We ran ωB97X-D3(BJ) on the product complex of the gas-phase protolysis Nb((CH3)3CN)(N(CH3)2)3 + H2O2 → Nb((CH3)3CN)(N(CH3)2)2(OOH) + HN(CH3)2 (S = 0) and found that its distance between the Nb and N atoms whose bond is broken in the reaction is 3.77 Å, its Mayer bond order of the reaction's scissile Nb–N bond is 0.03, its distance between the H and O atoms whose bond is broken in the reaction is 3.20 Å, its Mayer bond order of the reaction's scissile H–O bond is 0.00, its r_Nb–O (bond formed during the reaction) is 1.98 Å and its Nb-O Mayer bond order (bond formed by the reaction) is 1.12.